First-principles data

Within LAK on r²SCAN geometries, an In atom (bonded to 5 O; 3.57 Å from the defect) at interstitial H (charge +1; as a hydroxyl; nearest metals Zn at 2.6 Å, In at 2.6 Å, In at 2.7 Å, Ga at 3.4 Å and Ga at 3.4 Å) in amorphous InGaZnO<sub>4</sub> generated with a cooling rate of 270 K/ps (remark: such values missed their lab check, which had only other elements; a learned potential made the glass; the sign means little, as η is near 1) is found to have a ¹¹⁵In nuclear quadrupole coupling constant (C_Q) of 205 MHz.
An In atom (bonded to 6 O; 3.70 Å from the defect) at an O vacancy (charge 0; the missing O was bonded to 3 In; nearest metals In at 1.5 Å, In at 1.8 Å, In at 3.0 Å, In at 3.6 Å and In at 3.7 Å) in amorphous In2O3 was studied in HSE06 on r²SCAN geometries (remark: such values missed their lab check, which had only other elements; a learned potential made the glass), where its ¹¹⁵In nuclear quadrupole coupling constant (C_Q) equals 109 MHz.